Calculated properties

| Crystal | Symmetry | Case | Method | Result | observed |
|---|---|---|---|---|---|
| Zn₃Ag₂ | C2/m, monoclinic | - | r2SCAN meta-GGA | density 8.99 g/cm³; energy above competing phases 27 meV/atom; cohesive energy 2.05 eV/atom; states at Fermi level 0.21 per eV per atom | - |
| WNbTa | Fmm2, orthorhombic | - | DFT (PBEsol) | density 15.05 g/cm³; energy above competing phases 37 meV/atom; states at Fermi level 0.96 per eV per atom | - |
| Ni₁₆Mg₇YO₃₂ | I4̄2m, tetragonal | - | r2SCAN+U | density 4.98 g/cm³; energy above competing phases 65 meV/atom; states at Fermi level 0.17 per eV per atom | - |
| SnTa₃ | Pm3̄n, cubic | - | r2SCAN+rVV10 | density 14.96 g/cm³; energy above competing phases -9 meV/atom; cohesive energy 7.23 eV/atom; states at Fermi level 1.22 per eV per atom | - |
| Ga₄GeAs₂S | I4̄2m, tetragonal | - | r2SCAN+rVV10 | density 4.99 g/cm³; energy above competing phases 9 meV/atom; cohesive energy 3.57 eV/atom | - |
| Mo24AgSi7 | Im-3 | - | r2SCAN meta-GGA | density 9.20 g/cm³; energy above competing phases 43 meV/atom; cohesive energy 5.58 eV/atom; states at Fermi level 0.47 per eV per atom | - |
| MoZn3 | Pm-3m | - | r2SCAN meta-GGA | density 8.66 g/cm³; energy above competing phases -42 meV/atom; cohesive energy 2.59 eV/atom; states at Fermi level 0.21 per eV per atom | - |
| Ba6Mg23 | Fm-3m | - | r2SCAN+rVV10 | density 2.64 g/cm³; energy above competing phases -2 meV/atom; cohesive energy 1.99 eV/atom; states at Fermi level 0.63 per eV per atom | - |
| L12 Pd₃La | - | - | r2SCAN meta-GGA | density 10.26 g/cm³; cohesive energy 4.88 eV/atom; states at Fermi level 0.23 per eV per atom | - |
| Zn₃Ba₂Ge₅ | P4̄m2, tetragonal | - | r2SCAN meta-GGA | density 6.24 g/cm³; energy above competing phases 60 meV/atom; cohesive energy 3.16 eV/atom; states at Fermi level 0.23 per eV per atom | - |
| Cu2MnTe2 | F-43m | - | r2SCAN+rVV10 | density 6.78 g/cm³; energy above competing phases 33 meV/atom; cohesive energy 3.58 eV/atom | - |
| AlGaCu₂O₄ | P2/m, monoclinic | - | r2SCAN+rVV10 | density 5.79 g/cm³; energy above competing phases 8 meV/atom; cohesive energy 5.24 eV/atom | - |
| AlCo₄Mn₃ | I4/mmm, tetragonal | - | r2SCAN+rVV10 | density 7.86 g/cm³; energy above competing phases 38 meV/atom; cohesive energy 4.50 eV/atom; states at Fermi level 0.50 per eV per atom | - |
| BaEuF5 | C2/c | - | r2SCAN meta-GGA | density 5.87 g/cm³; energy above competing phases -7 meV/atom; cohesive energy 5.33 eV/atom | - |
| RhNi₃Si₄ | Pm, monoclinic | - | r2SCAN meta-GGA | density 6.52 g/cm³; energy above competing phases 3 meV/atom; cohesive energy 5.31 eV/atom; states at Fermi level 0.24 per eV per atom | - |
| WMnMg₂O₆ | R3, rhombohedral | - | r2SCAN+U | density 5.86 g/cm³; energy above competing phases 17 meV/atom | - |
| V2GeN | P63/mmc | - | r2SCAN meta-GGA | density 6.58 g/cm³; energy above competing phases 50 meV/atom; cohesive energy 5.31 eV/atom; states at Fermi level 0.42 per eV per atom | - |
| NdMnO4 | I41/amd | - | r2SCAN meta-GGA | density 5.11 g/cm³; energy above competing phases -33 meV/atom | - |
| Zn₂NBr | Pnma, orthorhombic | - | r2SCAN+rVV10 | density 5.24 g/cm³; energy above competing phases -100 meV/atom; cohesive energy 2.93 eV/atom | - |
| SmErO3 | Pnma | - | r2SCAN+rVV10 | density 8.62 g/cm³; energy above competing phases 30 meV/atom | - |
| ZnBaOSe | Cmcm, orthorhombic | - | r2SCAN meta-GGA | density 5.91 g/cm³; energy above competing phases 25 meV/atom; cohesive energy 4.21 eV/atom | - |
| SnZn₃Cs₂P₄ | Ibam, orthorhombic | - | r2SCAN+rVV10 | density 4.69 g/cm³; energy above competing phases 10 meV/atom; cohesive energy 2.86 eV/atom | - |
| Ti2Ta2NbC5 | R3m | - | r2SCAN meta-GGA | density 9.41 g/cm³; cohesive energy 7.77 eV/atom; states at Fermi level 0.29 per eV per atom | - |
| 2H-MoTe2 | P63/mmc | no spin | r2SCAN meta-GGA | density 7.20 g/cm³; cohesive energy 3.69 eV/atom | MoTe2 (P63/mmc): density 7780 kg/m³, cohesive energy 4.05 eV per atom (heats of formation) |
| rock-salt CsI | - | - | r2SCAN+rVV10 | density 3.82 g/cm³; energy above competing phases 41 meV/atom; cohesive energy 2.88 eV/atom | CsI (bcc, Pm-3m): cohesive energy 2.67 eV per atom; CsI (cubic, Pm-3m): density 4.51 g/cm³ (298 K) |
| Cd₄Te₃Se | Pmm2, orthorhombic | - | r2SCAN+rVV10 | density 5.74 g/cm³; energy above competing phases 8 meV/atom; cohesive energy 2.49 eV/atom | - |
| Nb₈Sr₂O₁₁ | I4/mmm, tetragonal | - | DFT (PBEsol) | density 6.64 g/cm³; states at Fermi level 0.40 per eV per atom | - |
| NiCu3 | Pm-3m | - | BEEF-vdW | density 8.64 g/cm³; energy above competing phases 18 meV/atom; states at Fermi level 0.51 per eV per atom | - |
| Y₃BCl₃ | I4₁32, cubic | - | r2SCAN meta-GGA | density 3.96 g/cm³; energy above competing phases -50 meV/atom; cohesive energy 4.99 eV/atom; states at Fermi level 0.31 per eV per atom | - |
| Ga₇PdFe₈Te₈O₄₈ | C2, monoclinic | - | r2SCAN meta-GGA | density 6.15 g/cm³; energy above competing phases 77 meV/atom; cohesive energy 4.41 eV/atom | - |
| Zr2Al3C4 | P63/mmc | - | r2SCAN meta-GGA | density 4.80 g/cm³; energy above competing phases -8 meV/atom; cohesive energy 6.45 eV/atom; states at Fermi level 0.10 per eV per atom | Zr2Al3C4 (P63mc): density 4.73 g/cm³ (ceramic) |
| PuBiO₄ | I4₁/amd, tetragonal | - | r2SCAN meta-GGA | density 10.80 g/cm³; cohesive energy 5.13 eV/atom; states at Fermi level 0.26 per eV per atom | - |